Simulation summary

Within GFN1-xTB (tight binding), Be3ZnSe4 in No. 215 (under biaxial strain of +0.5% in the (110) plane) is found to have an atomic volume of 18.8 Å³/atom.
Within DFT-PBEsol, B5N2P2As in No. 119 is found to have an atomic volume of 9.5 Å³/atom.
MgCdZn3S5 in No. 160 (under biaxial strain of -2% in the (0001) plane) was studied in DFT-PBEsol, where its atomic volume equals 20.3 Å³/atom.
Ta2AgBr12 in No. 2 was studied in HSE06+D3(BJ), where its atomic volume equals 28.8 Å³/atom.